Q: What does HSE06 give for HfTi2PtS8 [C2/m]?
A: The mean atomic volume is 20.5 Å³ per atom.

Task: estimate the PBEsol result for GaAl2N3 [Imm2] (+1.5% uniaxial strain along [001]).
Answer: mean atomic volume 10.8 Å³ per atom